First-principles data

Compound	Space group	Case	Functional	Result
Sr<sub>2</sub>PbAl<sub>2</sub>O<sub>3</sub>	R32	-	r²SCANh	total magnetic moment per atom 0.00 μ_B/atom
LaNb<sub>7</sub>O<sub>12</sub>	P2<sub>1</sub>/c	-	HSE06	calculated energy band gap 1.21 eV
VSiO3	R-3	-	r²SCAN+U	ρ 4.61 g/cm3; energy relative to the most stable decomposition products 110 meV per atom
AlVSiO<sub>6</sub>	I-42d	-	HSE06	calculated energy band gap 3.16 eV
AlIrV<sub>2</sub>O<sub>8</sub>	C2/m	-	r²SCAN+U	ρ 5.41 g/cm3; energy relative to the most stable decomposition products 37 meV per atom
(1 1 0) Ba<sub>6</sub>Mg<sub>23</sub> surface	Fm-3m	-	PBEsol	surface energy γ 0.65 J/m²
Nb<sub>16</sub>Sn<sub>5</sub>C<sub>12</sub>	P-6m2	-	r²SCAN+rVV10	enthalpy of formation -0.58 eV per atom
CsBa<sub>6</sub>ScRu<sub>4</sub>O<sub>18</sub>	P3m1	-	r²SCAN+rVV10	ρ 6.15 g/cm3; cohesive energy 5.58 eV per atom
Sr<sub>3</sub>Zr<sub>2</sub>O<sub>5</sub>S<sub>2</sub>	Cmc2<sub>1</sub>	-	r²SCAN	mean atomic volume 17.1 Å3/atom
TaMoAs	P4/nmm	-	r²SCAN+rVV10	bulk modulus B<sub>0</sub> 135 GPa
(0 1 0) PdSn<sub>3</sub>O<sub>8</sub> surface	Cmmm	-	r²SCAN+rVV10	semilocal IP 7.62 eV; semi-local DFT electron affinity (EA) 6.57 eV
Ag<sub>3</sub>Mg<sub>2</sub>AsO<sub>6</sub>	C2/m	-	HSE06	calculated smallest direct gap 2.18 eV; calculated SOC-corrected band gap 2.16 eV
PaTi30C31	R-3	-	r²SCAN	mean atomic volume 10.4 Å3/atom
ordered Mg<sub>0.5</sub>Cd<sub>0.5</sub>As<sub>2</sub>	P222<sub>1</sub>	-	G0W0 with spin-orbit coupling	calculated energy band gap 1.60 eV
Sc<sub>11</sub>Ti<sub>13</sub>N<sub>22</sub>	C2/m	-	r²SCAN	mean atomic volume 10.7 Å3/atom
LiMnPO4	Pnma	(011) surface	r²SCAN+U	surface energy γ 0.88 J/m²